Computed values

With r²SCAN-D4/SMD//B3LYP-D4 with no outer waters and a literature proton hydration energy, we obtain for the reaction [VO(C6H7O7)(OH)(H2O)]⁺(aq) ⇌ [VO(C6H6O7)(OH)(H2O)](aq) + H⁺(aq) (ligand, in any protonation state: citrate) (remark: the same calculation in ωB97M-V/SMD missed its lab check; the method's mean absolute error on like measurements is 4.0 log units) an ionisation constant pKa at 25 °C of -6.8. Calculations on the reaction [Au(HSO4)(OH)(H2O)2]⁺(aq) ⇌ [Au(SO4)(OH)(H2O)2](aq) + H⁺(aq) (ligand, in any protonation state: sulfate) with PBE0-D3(BJ)/SMD//B3LYP-D4 with no outer waters and a literature proton hydration energy (remark: the same calculation in ωB97M-V/SMD missed its lab check; the method's mean absolute error on like measurements is 4.1 log units) yield an ionisation constant pKa at 25 °C of -8.9. With ωB97M-V/C-PCM//B3LYP-D4 with no outer waters and a literature proton hydration energy, we obtain for the aqueous equilibrium [Ba(C2H5O7P2)(H2O)6]⁻ ⇌ [Ba(C2H4O7P2)(H2O)4]²⁻ + 2 H2O + H⁺ (ligand, in any protonation state: 1-hydroxyethane-1,1-diphosphonate) (remark: the same calculation in ωB97M-V/SMD missed its lab check) an ionisation constant pKa at 25 °C of 16.8. With PBE0-D3(BJ)/SMD//B3LYP-D4 with no outer waters and a literature proton hydration energy, we obtain for the proton dissociation step [Cr(C3H3O4)(H2O)4]^2+ <=> [Cr(C3H2O4)(H2O)4]^+ + H^+ in water (ligand, in any protonation state: malonate) (remark: the same calculation in ωB97M-V/SMD missed its lab check; the method's mean absolute error on like measurements is 4.1 log units) an ionisation constant pKa at 25 °C of -5.1. With r²SCAN-D4/SMD//B3LYP-D4 with no outer waters and a literature proton hydration energy, we obtain for the conversion of [Sn(C2O4)(H2O)2] to [Sn(C2O4)(OH)]⁻ in water by H⁺ dissociation coupled with H2O elimination (ligand, in any protonation state: oxalate) (remark: the same calculation in ωB97M-V/SMD missed its lab check; the method's mean absolute error on like measurements is 4.0 log units) an ionisation constant pKa at 25 °C of 3.1. With PBE0-D3(BJ)/SMD//B3LYP-D4 with no outer waters and a literature proton hydration energy, we obtain for the proton dissociation step [Co(C2H3N3)2(H2O)4]^2+ <=> [Co(C2H2N3)(C2H3N3)(H2O)4]^+ + H^+ in water (ligand, in any protonation state: 1,2,4-triazole) (remark: the same calculation in ωB97M-V/SMD missed its lab check; the method's mean absolute error on like measurements is 4.1 log units) an ionisation constant pKa at 25 °C of 7.2. Calculations on the reaction [Ru(H2PO4)2(H2O)4]⁺(aq) ⇌ [Ru(H2PO4)2(OH)(H2O)3](aq) + H⁺(aq) (ligand, in any protonation state: phosphate) with ωB97M-V/SMD//B3LYP-D4 with 12 explicit outer waters (remark: this method missed its lab check; the method's mean absolute error on like measurements is 1.6 log units) yield an ionisation constant pKa at 25 °C of 6.1 and a standard reaction free energy ΔG° at 25 °C of 34.7 kJ mol⁻¹. With LC-ωPBE-D3(BJ)/SMD//B3LYP-D4 with no outer waters and a literature proton hydration energy, we obtain for the aqueous equilibrium [Pd(C2H3O2)(H2O)3]⁺ ⇌ [Pd(C2H3O2)(OH)(H2O)2] + H⁺ (ligand, in any protonation state: acetate) (remark: the same calculation in ωB97M-V/SMD missed its lab check; the method's mean absolute error on like measurements is 4.1 log units) an ionisation constant pKa at 25 °C of 4.5. Calculations on the aqueous equilibrium [Ce(C6H5O7)(H2O)6] ⇌ [Ce(C6H5O7)(OH)(H2O)4]⁻ + H2O + H⁺ (ligand, in any protonation state: citrate) with PBE0-D3(BJ)/SMD//B3LYP-D4 with no outer waters and a literature proton hydration energy (remark: the same calculation in ωB97M-V/SMD missed its lab check; the method's mean absolute error on like measurements is 4.1 log units) yield an ionisation constant pKa at 25 °C of 12.0. With ωB97M-V/SMD//B3LYP-D4 with no outer waters and a literature proton hydration energy, we obtain for the proton dissociation step [La(C3H3O4)(H2O)8]^2+ <=> [La(C3H2O4)(H2O)8]^+ + H^+ in water (ligand, in any protonation state: malonate) (remark: this method missed its lab check; the method's mean absolute error on like measurements is 4.1 log units) an ionisation constant pKa at 25 °C of 2.3 and a standard reaction free energy ΔG° at 25 °C of 13.0 kJ mol⁻¹. With PBE0-D3(BJ)/SMD//B3LYP-D4 with 12 explicit outer waters, we obtain for the aqueous equilibrium [Ba(C2H7O7P2)(H2O)6]⁺ + H2O ⇌ [Ba(C2H6O7P2)(H2O)7] + H⁺ (ligand, in any protonation state: 1-hydroxyethane-1,1-diphosphonate) (remark: the same calculation in ωB97M-V/SMD missed its lab check; the method's mean absolute error on like measurements is 2.2 log units) an ionisation constant pKa at 25 °C of -3.4. Calculations on C4H5O5⁻ = C4H4O5²⁻ + H⁺ in water (ligand, in any protonation state: L-malate) with ωB97M-V/SMD//B3LYP-D4 with no outer waters and a literature proton hydration energy (remark: this method missed its lab check; the method's mean absolute error on like measurements is 3.0 log units) yield an ionisation constant pKa at 25 °C of 6.6 and a standard reaction free energy ΔG° at 25 °C of 37.7 kJ mol⁻¹. Calculations on the aqueous ionization of [Sn(C2H7O7P2)(H2O)4]⁺ to [Sn(C2H6O7P2)(H2O)3] and H⁺ accompanied by H2O loss (ligand, in any protonation state: 1-hydroxyethane-1,1-diphosphonate) with r²SCAN-D4/SMD//B3LYP-D4 with no outer waters and a literature proton hydration energy (remark: the same calculation in ωB97M-V/SMD missed its lab check; the method's mean absolute error on like measurements is 4.0 log units) yield an ionisation constant pKa at 25 °C of -4.2. Calculations on the aqueous equilibrium [Fe(CH2N5)(H2O)5]⁺ ⇌ [Fe(CH2N5)(OH)(H2O)4] + H⁺ (ligand, in any protonation state: 5-aminotetrazolate) with LC-ωPBE-D3(BJ)/SMD//B3LYP-D4 with no outer waters and a literature proton hydration energy (remark: the same calculation in ωB97M-V/SMD missed its lab check; the method's mean absolute error on like measurements is 4.1 log units) yield an ionisation constant pKa at 25 °C of 11.3. Calculations on the acid-base equilibrium LaCl2(H2O)7⁺ = LaCl2(OH)(H2O)4⁰ + 2 H2O + H⁺ in aqueous medium with ωB97M-V/C-PCM//B3LYP-D4 with no outer waters and a literature proton hydration energy (remark: the same calculation in ωB97M-V/SMD missed its lab check) yield an ionisation constant pKa at 25 °C of 10.9. Calculations on the proton dissociation step [Cr(C2HO4)(H2O)4]^2+ <=> [Cr(C2O4)(H2O)4]^+ + H^+ in water (ligand, in any protonation state: oxalate) with ωB97M-V/C-PCM//B3LYP-D4 with no outer waters and a literature proton hydration energy (remark: the same calculation in ωB97M-V/SMD missed its lab check) yield an ionisation constant pKa at 25 °C of -13.7. Calculations on the reaction [Ca(C2H7O7P2)(H2O)5]⁺(aq) ⇌ [Ca(C2H6O7P2)(H2O)5](aq) + H⁺(aq) (ligand, in any protonation state: 1-hydroxyethane-1,1-diphosphonate) with ωB97M-V/SMD//B3LYP-D4 with no outer waters and a literature proton hydration energy (remark: this method missed its lab check; the method's mean absolute error on like measurements is 4.1 log units) yield an ionisation constant pKa at 25 °C of -1.4 and a standard reaction free energy ΔG° at 25 °C of -8.0 kJ mol⁻¹. Calculations on the formation of [B(C2H3O2)(OH)3]⁻ from [B(C2H3O2)(OH)2] and H2O in aqueous solution with release of H⁺ (ligand, in any protonation state: acetate) with r²SCAN-D4/SMD//B3LYP-D4 with 12 explicit outer waters (remark: the same calculation in ωB97M-V/SMD missed its lab check; the method's mean absolute error on like measurements is 2.6 log units) yield an ionisation constant pKa at 25 °C of -0.9. With PBE0-D3(BJ)/SMD//B3LYP-D4 with no outer waters and a literature proton hydration energy, we obtain for the aqueous equilibrium [Ce(H2PO4)2(H2O)6]⁺ ⇌ [Ce(HPO4)(H2PO4)(H2O)4] + 2 H2O + H⁺ (ligand, in any protonation state: phosphate) (remark: the same calculation in ωB97M-V/SMD missed its lab check; the method's mean absolute error on like measurements is 4.1 log units) an ionisation constant pKa at 25 °C of 4.1. Calculations on the aqueous equilibrium [Pb(C2H5O7P2)(H2O)3]⁻ ⇌ [Pb(C2H4O7P2)(H2O)]²⁻ + 2 H2O + H⁺ (ligand, in any protonation state: 1-hydroxyethane-1,1-diphosphonate) with ωB97M-V/SMD//B3LYP-D4 with no outer waters and a literature proton hydration energy (remark: this method missed its lab check; the method's mean absolute error on like measurements is 4.1 log units) yield an ionisation constant pKa at 25 °C of 2.7 and a standard reaction free energy ΔG° at 25 °C of 15.4 kJ mol⁻¹. Calculations on the reaction [Pd(HSO4)(H2O)3]⁺(aq) ⇌ [Pd(SO4)(H2O)3](aq) + H⁺(aq) (ligand, in any protonation state: sulfate) with ωB97M-V/SMD//B3LYP-D4 with 12 explicit outer waters plus a DLPNO-CCSD(T) correction found without them (remark: the same calculation in ωB97M-V/SMD missed its lab check; the method's mean absolute error on like measurements is 1.9 log units; a species often fell apart among outer waters) yield an ionisation constant pKa at 25 °C of -6.6. Calculations on the reaction [Mn(H3SiO4)(H2O)5]⁺(aq) ⇌ [Mn(H3SiO4)(OH)(H2O)4](aq) + H⁺(aq) (ligand, in any protonation state: silicate) with PBE0-D3(BJ)/SMD//B3LYP-D4 with no outer waters and a literature proton hydration energy (remark: the same calculation in ωB97M-V/SMD missed its lab check; the method's mean absolute error on like measurements is 4.1 log units) yield an ionisation constant pKa at 25 °C of 12.2. Calculations on the aqueous equilibrium [Zr(H3SiO4)2(OH)2(H2O)3] ⇌ [Zr(H3SiO4)2(OH)3(H2O)]⁻ + H2O + H⁺ (ligand, in any protonation state: silicate) with ωB97M-V/SMD//B3LYP-D4 with 12 explicit outer waters (remark: this method missed its lab check; the method's mean absolute error on like measurements is 1.6 log units) yield an ionisation constant pKa at 25 °C of 7.3 and a standard reaction free energy ΔG° at 25 °C of 41.9 kJ mol⁻¹. With r²SCAN-D4/SMD//B3LYP-D4 with 12 explicit outer waters, we obtain for the acid dissociation [B(C6H5O2)(OH)2] ⇌ [B(C6H4O2)(OH)2]⁻ + H⁺ in water (ligand, in any protonation state: catecholate) (remark: the same calculation in ωB97M-V/SMD missed its lab check; the method's mean absolute error on like measurements is 2.6 log units) an ionisation constant pKa at 25 °C of -0.9.